Q: What does GGA-PBE give for NiMoSi (F-43m) (fixed TaNiSi cell)?
A: The average nearest-neighbor distance is 2.454 Å and the mean bond length between the Mo site and its 4 nearest neighbours is 2.454 Å.

Task: estimate the SCAN result for Pb₂MgS₂Se (Immm) (-2.4% biaxial strain parallel to (001)).
Answer: computed minimum direct energy gap 1.272 eV